compound  symmetry  system  method  remark  result
subsurface interstitial P under the N-terminated ε-TaN(10-11) surface  -  1.2 P atoms/nm², most stable site 2.15 to 4.3 Å deep  rev-vdW-DF2  a host atom moved far off its site  maximal displacement magnitude among host atoms 1.36 Å; elastic energy of the host crystal 5.57 eV
P-4m2 phase of InAlP2 in which carbon substitutes for 12.5% of the aluminum atoms (1.4×10²¹ dopants per cm³)  -  ordered alloy, periodic array of neutral dopants, at the undoped r2SCAN lattice, site symmetry m, no spin-orbit coupling  TASK on r²SCAN geometries  not checked against measurements; another form is close in energy, and other methods may prefer it; the valence band edge is ill-defined  theoretical centre of gravity of the lowest majority-spin impurity band in the gap above the valence-band edge 0.63 eV; theoretical E_min(IB, majority spin) − E_VBM for the lowest in-gap impurity band 0.49 eV; theoretical upper edge of the lowest majority-spin in-gap impurity band above the VBM 0.74 eV; occupancy f of the lowest majority-spin impurity band (IB) in the gap 100 %; PDOS weight on C of the lowest majority-spin in-gap impurity state 30 %; share on C's neighbours of the lowest majority-spin impurity band in the gap 28 %
W  Im-3m  adsorbed atomic F on the (110) surface, unreconstructed, with the step along [1-11], on the vicinal (5 4 -1) surface with terraces 11.6 Å wide, one F per 8.2 Å of step, with F in the terrace's middle, bonded to 1 W of the terrace  GGA-PBEsol  converged only to about 0.04 eV  change in work function (Φ − Φ_clean) 0.18 eV
TiSi  Pnma  Zr-for-Ti substitution (ZrTi)  RPBE on r²SCAN geometries  not checked against measurements  Zr impurity formation energy, referenced to bulk Zr and bulk Ti -0.08 eV
the aqueous cleavage of the Si-O bond of Si(OSiH3)(OH)F-OSiH3 (a cluster model of SiO2) by HF with H3PO4  -  3 further explicit waters, etchant at 1 mol/L, its parts already together, associative path  ωB97M-V/SMD//B3LYP-D4  this method missed its lab check; the change with temperature is unreliable  Gibbs free energy barrier at 80 °C (largest rise from the reactants or any preceding minimum) 49.8 kJ/mol; log10 of the Eyring rate constant per bond (s⁻¹) at 80 °C and 1 M preassociated etchant 5.5; Gibbs free energy barrier at 160 °C (largest rise from the reactants or any preceding minimum) 67.4 kJ/mol; log10 of the Eyring rate constant per bond (s⁻¹) at 160 °C and 1 M preassociated etchant 4.8
solid Zn2(C9H20N3)2(hmds)2 (C9H20N3 has SMILES CCN(CC)C(=[N-])N(CC)CC)  -  molecular crystal, space group P-1, 2 formula units per primitive cell  rev-vdW-DF2  -  d_avg(Zn–N) 1.951 Å; shortest intermolecular d(C···H) 2.70 Å; min. intermol. H-H dist. 2.14 Å; min. intermol. C-C dist. 3.60 Å
indium gallium oxide (amorphous, 1 In per 5 Ga)  -  O atom (bonded to 1 In and 2 Ga; 3.89 Å from the defect) at interstitial H (charge -1; as a hydroxyl; nearest metals In at 2.5 Å, Ga at 2.6 Å, Ga at 2.6 Å, In at 3.0 Å and Ga at 3.2 Å)  HSE06 on r²SCAN geometries  such values missed their lab check; a learned potential made the glass; metals trap two of the electrons, and in HSE06 such forms are almost never as stable as charge +1  ¹⁷O C_Q 5.09 MHz
glassy Ga2O3  -  O atom (of a hydroxyl; neighbours Ga at 1.90 Å (which has 5 O), Ga at 2.10 Å (6 O); H at 0.973 Å; 0.97 Å from the defect) at interstitial H (charge +1; as a hydroxyl; nearest metals Ga at 2.3 Å, Ga at 2.6 Å, Ga at 2.7 Å, Ga at 2.7 Å and Ga at 2.9 Å), 1 eV broadening, energy scale calibrated to ZnO's measured peak  LAK with a full core hole on r²SCAN geometries  such values missed their lab check; a learned potential made the glass  X-ray absorption onset E_onset at the O K edge (0.25 Mb criterion) 534.16 eV; O K-edge XAS centroid (528–548 eV) 539.35 eV; O K-edge XAS peak position (1st of 2 peaks) 536.0 eV; O K-edge absorption peak energy (2nd of 2 peaks) 541.0 eV
Y2O3(111) (bixbyite, Ia-3, clean surface)  -  etch step (*Cl)2(*O)2(*OH)3YCl → the surface without it + YCl3(g) (YCl3 leaving; once the site has reacted with 3 HCl), 1.94 nm² cell  r²SCAN+rVV10  -  zero-point correction to the reaction energy to the separated products -0.07 eV
zincblende GaP  -  interstitial Cl (Cl_{i}), in the lowest form on its migration path  GGA-PBEsol  a rival form or path lies close; not checked against measurements  isotropic elastic dipole in charge state -1 with the Fermi level at the VBM (positive for lattice expansion) 13.0 eV
Mo at the Σ9 (221)[1-10] symmetric tilt grain boundary in fcc Ir  -  substituting on the most open Ir site, one solute atom per 0.89 nm²  r2SCAN meta-GGA  this method missed its lab check  solute segregation energy, referenced to a substitutional site in bulk Ir (negative values favour segregation) 0.09 eV
α-Al2O3  R-3c  Pt on Al's site, charge -1, spin 1, about C3 symmetry, nucleus: Pt with 6 O at 2.09 to 2.22 Å, part of the defect and with the most spin  DD-PBE0 on HSE06 geometries  transition-metal guests' couplings missed their lab check; the orbital term is left out, and may be large  ¹⁹⁵Pt dipolar hyperfine constant A_dip (A_∥ = A_iso + 2A_dip) -25.1 MHz
aqueous cleavage of the Ge-N bond of Ge(OH)3-NHGeH3 (a cluster model of germanium oxynitride) by water  -  3 further explicit waters, in pure water, associative path  ωB97M-V/SMD//B3LYP-D4  this method missed its lab check  gas-phase electronic contribution to ΔG‡ at 25 °C -3.7 kJ/mol; ΔΔG‡_solv (continuum model, 25 °C) 1.8 kJ/mol; zero-point vibrational energy (ZPVE) contribution to the Gibbs energy of activation at 25 °C 5.6 kJ/mol; ΔH‡_thermal (25 °C, excl. ZPE) -5.2 kJ/mol; entropy term (-TΔS) of the free energy barrier at 25 °C 55.5 kJ/mol
isolated Nb atom on defective free-standing ML 1T-HfS2 (one V_S, upper S sublayer)  -  -  RPBE on r²SCAN+rVV10 geometries  the same calculation in r2SCAN+rVV10 missed its lab check  adsorption energy at the most stable site, relative to the isolated atom (positive = bound) 4.74 eV; saddle-point energy for permeation relative to the free atom -2.22 eV; energy at the most stable site relative to an adatom on the pristine sheet -0.41 eV; saddle-point energy for permeation through the sheet, relative to an adatom on the pristine sheet 2.11 eV
a-InGaZnO (In:Ga:Zn = 5:1:6)  -  O atom (bonded to 1 In and 3 Zn; 2.95 Å from the defect) at interstitial H (charge -1; as H on metal; nearest metals Zn at 1.7 Å, Zn at 1.8 Å, Zn at 2.9 Å, Zn at 2.9 Å and In at 3.1 Å)  r2SCAN meta-GGA  such values missed their lab check; a learned potential made the glass; usually not the lowest form at this charge  ¹⁷O C_Q 1.27 MHz; quadrupole asymmetry parameter η 0.84
Ge(001)-(2×1), bare except at the reaction site  -  reaction Al(CH3)2* → AlCH3* + CH3* (decomposition of an adsorbed fragment; the group's CH3 moves to a surface Ge atom that is three or more bonds from its site, and its Al atom bonds to a surface Ge atom that is bonded to its site) at neighbouring atoms of two dimers in one row (Ge-Al(CH3)2 and Ge-CH3), 2.56 nm² cell  RPBE//r²SCAN+rVV10  r2SCAN+rVV10 missed its lab check on barriers; a higher saddle may lie on the way; may be too high, as neighbouring dimers tilt alike at a saddle; the surface rearranged as it relaxed  barrier height with respect to an intermediate 0.67 eV; E_b,rev from an intermediate state 0.66 eV